Computed values

Within r2SCAN meta-GGA, the tetragonal TaGeSi(110) surface in I4mm is found to have an E_vac − EF of 4.1 eV.

Within HSE06 hybrid DFT, Ag3SbS4 in Pmn21 is found to have a computed minimum direct energy gap of 1.19 eV.